Simulation summary

Formula	Symmetry	System	Method	Remark	Result	experimental value
polar orthorhombic ZrO2 (space group 29) with cation-site Ca at 3.12% and compensating O vacancies on 1.56% of the O sublattice	-	(001)-oriented film at 0% biaxial strain, single Zr31CaO63 special quasirandom structure	GGA-PBEsol	not checked against measurements	unit-cell edge length a 5.259 Å; unit-cell parameter b 5.055 Å; lattice constant c 5.090 Å	-
rutile TiO2 with 1 Ti replaced by Si in a supercell of 8 formula units	-	film of Cm symmetry, (110) orientation, epitaxially clamped to MoO2, axes of the rutile aristotype, a ≤ b convention	LDA	not checked against measurements; for one orientation of the dopants	unit-cell edge length a 4.674 Å; b lattice parameter 4.674 Å; lattice parameter c 2.758 Å; Vf.u. 30.07 Å3; maximum deviation from 90° of the angles between lattice vectors 3.4 °	-
SrTiO3 (perovskite, 4 f.u.) with 1 Al-for-Ti and 1 Ta-for-Ti substitutions	-	minimum-energy configuration among those sampled, fully optimized, P4/m symmetry, a ≤ b ≤ c in pseudocubic notation	GGA-PBEsol	not checked against measurements	unit-cell edge length a 3.870 Å; b lattice parameter 3.870 Å; lattice parameter c 3.916 Å; Vf.u. 58.66 Å3; avg. ∠M–X–M (X = anion linking MX₆ octahedra) 172.0 °	-
polar orthorhombic (Pca21) ZrO2 with Bi on 6.25% of the cation sites and compensating vacancies on 1.56% of the O sites	-	stress-free, one quasi-random Zr30Bi2O63 cell	GGA-PBEsol	not checked against measurements	unit-cell edge length a 5.289 Å; unit-cell parameter b 5.067 Å; lattice constant c 5.104 Å	-
rutile TiO2 with 2 Al for Ti and 1 O vacancy in 16 formula units	-	lowest arrangement found, (110) film strained 50% of the way to the lattice of IrO2, space group Cm, the ideal rutile cell's axes a ≤ b	LDA	not checked against measurements; the rutile cell can't hold a distortion that may lower it; for one orientation of the dopants	unit-cell edge length a 4.480 Å; b lattice parameter 4.480 Å; lattice parameter c 3.026 Å; Vf.u. 30.37 Å3; maximum deviation from 90° of the angles between lattice vectors 0.9 °	-
L12 Mg3In	Pm-3m	-	RPBE	-	lattice parameter along the a axis 4.556 Å	-
wz-AlN with Ge and compensating vacancies on 6.25% and 2.08% of the cation lattice sites, respectively	-	relaxed lattice parameters and positions (zero stress), one Al44Ge3N48 SQS, no configurational averaging	r2SCAN+rVV10	not checked against measurements	unit-cell edge length a 3.109 Å; lattice constant c 4.980 Å	-
layered hexagonal (held flat) AlN with In on 33.3% of the cation sites	-	clamped to the wurtzite phase's (0001) plane at 0% biaxial strain, one quasi-random Al32In16N48 cell	r2SCAN+rVV10	not checked against measurements	unit-cell edge length a 3.242 Å; lattice constant c 4.928 Å	-
perovskite polymorph of BaTiO3	-	(111) film clamped to the lattice of SrRuO3, space group R3m, pseudocubic axes a ≤ b ≤ c	GGA-PBEsol	not checked against measurements	unit-cell edge length a 3.945 Å; b lattice parameter 3.945 Å; lattice parameter c 3.945 Å; Vf.u. 61.35 Å3; avg. ∠M–X–M (X = anion linking MX₆ octahedra) 173.9 °; maximum deviation from 90° of the angles between lattice vectors 1.3 °	-
GaN, layered hexagonal, buckling suppressed by constraint, B dopant on 8.33% of cation sites	-	εxx = εyy = +1% referred to the wurtzite phase's (0001) plane, one SQS realization, Ga44B4N48	GGA-PBEsol	not checked against measurements	unit-cell edge length a 3.161 Å; lattice constant c 5.102 Å	-
perovskite polymorph of SrTiO3	-	(111) film clamped to the lattice of CaRuO3, space group P-1, pseudocubic axes a ≤ b ≤ c	GGA-PBEsol	not checked against measurements	unit-cell edge length a 3.844 Å; b lattice parameter 3.858 Å; lattice parameter c 3.862 Å; Vf.u. 57.24 Å3; avg. ∠M–X–M (X = anion linking MX₆ octahedra) 169.4 °; maximum deviation from 90° of the angles between lattice vectors 1.5 °	-
polar orthorhombic ZrO2 (space group 29) with cation-site Mg at 3.12% and compensating O vacancies on 1.56% of the O sublattice	-	(001)-oriented film at +1% biaxial strain, single Zr31MgO63 special quasirandom structure	LDA	not checked against measurements	unit-cell edge length a 5.255 Å; unit-cell parameter b 5.064 Å; lattice constant c 5.008 Å	-
wurtzite ZnO with Na on 4.17% of the cation sites and In on 4.17% of the cation sites	-	stress-free, one quasi-random Zn44Na2In2O48 cell	r2SCAN+rVV10	not checked against measurements	unit-cell edge length a 3.254 Å; lattice constant c 5.216 Å	-
A15 PtNb3	-	-	r²SCAN	the lattice has imaginary phonons at 295 K in one or more functionals	lattice parameter along the a axis 5.172 Å	a = 5.154 Å (W3O type (cP8), polycrystal, X-ray diffraction)
rutile TiO2 with 7 Ti replaced by Sn in a supercell of 8 formula units	-	one quasi-random cell, stress-free, space group Immm, the ideal rutile cell's axes a ≤ b	r2SCAN+rVV10	not checked against measurements	unit-cell edge length a 4.728 Å; b lattice parameter 4.728 Å; lattice parameter c 3.172 Å; Vf.u. 35.46 Å3; maximum deviation from 90° of the angles between lattice vectors 0.1 °	-
rock salt AlN with Zn on 4.17% of the cation sites and Ti on 4.17% of the cation sites	-	stress-free, one quasi-random Al44Zn2Ti2N48 cell	LDA	not checked against measurements	unit-cell edge length a 4.033 Å	-
polar orthorhombic ZrO2 (space group 29) with cation-site Ba at 3.12% and compensating O vacancies on 1.56% of the O sublattice	-	(001)-oriented film at -1% biaxial strain, single Zr31BaO63 special quasirandom structure	GGA-PBEsol	not checked against measurements	unit-cell edge length a 5.223 Å; unit-cell parameter b 5.002 Å; lattice constant c 5.132 Å	-
hexagonal SiC	P63mc	4H	RPBE	-	lattice parameter along the a axis 3.107 Å; lattice parameter c 10.173 Å	-
rutile TiO2 with 2 Al for Ti and 1 O vacancy in 8 formula units	-	lowest arrangement found, (101) film at +2% biaxial strain, space group P1, the ideal rutile cell's axes	GGA-PBEsol	not checked against measurements	unit-cell edge length a 4.604 Å; b lattice parameter 4.640 Å; lattice parameter c 2.933 Å; Vf.u. 31.30 Å3; maximum deviation from 90° of the angles between lattice vectors 2.1 °	-
marcasite-type CoSb2	-	unit cell chosen so that c < a < b	r²SCAN	-	lattice parameter along the a axis 5.573 Å; b-axis lattice constant 6.384 Å; lattice parameter c 3.391 Å	-
Ca/Ta co-doped rocksalt AlN with 8.33% Ca and 4.17% Ta on the cation sites	-	relaxed lattice parameters and positions (zero stress), one Al42Ca4Ta2N48 SQS, no configurational averaging	GGA-PBEsol	not checked against measurements	unit-cell edge length a 4.145 Å	-
polar orthorhombic Hf0.5Zr0.5O2 (space group 29) with cation-site Dy at 12.5% and compensating O vacancies on 3.12% of the O sublattice	-	relaxed lattice parameters and positions (zero stress), one Hf14Zr14Dy4O62 SQS, no configurational averaging	HSE06	not checked against measurements	unit-cell edge length a 5.269 Å; unit-cell parameter b 5.088 Å; lattice constant c 5.137 Å	-
Ga/F co-doped SrTiO3 perovskite (1 Ga replacing Ti and 1 F replacing O per 4 f.u.)	-	Pm-symmetry configuration, lowest in energy of those found, stress σ = 0, pseudocubic directions with c ≥ b ≥ a	LDA	not checked against measurements	unit-cell edge length a 3.828 Å; b lattice parameter 3.857 Å; lattice parameter c 3.888 Å; Vf.u. 57.39 Å3; avg. ∠M–X–M (X = anion linking MX₆ octahedra) 169.0 °	-
polar orthorhombic HfO2 (space group 29) with cation-site Y at 6.25% and compensating O vacancies on 1.56% of the O sublattice	-	relaxed lattice parameters and positions (zero stress), one Hf30Y2O63 SQS, no configurational averaging	HSE06	not checked against measurements	unit-cell edge length a 5.258 Å; unit-cell parameter b 5.050 Å; lattice constant c 5.090 Å	-
B-doped wurtzite AlN with B on 25% of cation sites, confined to alternate (0001) planes	-	relaxed lattice, Al36B12N48 simulation cell	r²SCAN	not checked against measurements	unit-cell edge length a 3.013 Å; lattice constant c 4.767 Å	-
Mg-Hf co-doped wurtzite AlN with 8.33% Mg and 8.33% Hf on the cation sites	-	(0001)-oriented film at -1% biaxial strain, single Al40Mg4Hf4N48 special quasirandom structure	LDA	not checked against measurements	unit-cell edge length a 3.123 Å; lattice constant c 5.002 Å	-
wz-GaN with Zr and compensating vacancies on 6.25% and 2.08% of the cation lattice sites, respectively	-	relaxed lattice parameters and positions (zero stress), one Ga44Zr3N48 SQS, no configurational averaging	HSE06	not checked against measurements	unit-cell edge length a 3.215 Å; lattice constant c 5.197 Å	-
polar orthorhombic (Pca21) ZrO2 with Se on 1.56% of the anion sites	-	relaxed lattice, Zr32O63Se simulation cell	r2SCAN+rVV10	not checked against measurements	unit-cell edge length a 5.293 Å; unit-cell parameter b 5.085 Å; lattice constant c 5.095 Å	-
Ni3Sn	P63/mmc	-	r²SCAN	-	lattice parameter along the a axis 5.245 Å; lattice parameter c 4.207 Å	a = 5.294 Å (LT, Mg3Cd type, XRD)
polar orthorhombic (Pca21) Hf0.5Zr0.5O2 with W on 6.25% of the cation sites and compensating vacancies on 3.12% of the cation sites	-	stress-free, one quasi-random Zr15Hf14W2O64 cell	r²SCAN	not checked against measurements	unit-cell edge length a 5.277 Å; unit-cell parameter b 5.031 Å; lattice constant c 5.069 Å	-
polar orthorhombic ZrO2 (space group 29) with cation-site Y at 12.5% and compensating O vacancies on 3.12% of the O sublattice	-	(111)-oriented film at +2% biaxial strain, single Zr28Y4O62 special quasirandom structure	GGA-PBEsol	not checked against measurements; the polar phase is strongly distorted; a more distorted form of the stress-free polar phase is lower	unit-cell edge length a 5.303 Å; unit-cell parameter b 5.136 Å; lattice constant c 5.169 Å	-
rock salt GaN with Zn on 25% of the cation sites and Si on 25% of the cation sites	-	stress-free, one quasi-random Ga24Zn12Si12N48 cell	r2SCAN+rVV10	not checked against measurements	unit-cell edge length a 4.178 Å	-